Computed values

formula	system	method	remark	transition-state energy relative to the separated reactants [eV]
a-Al2O3 (7.2 OH/nm²)	reaction O-H* + SiH3Cl → O-SiH2Cl* + H2, 1.11 nm² periodic slab model	optB88-vdW//r2SCAN+rVV10	r2SCAN+rVV10 missed its lab check on barriers; a higher saddle may lie on the way; one patch of a glass that a learned potential made; other bonds change too; the slab has a lower form	0.02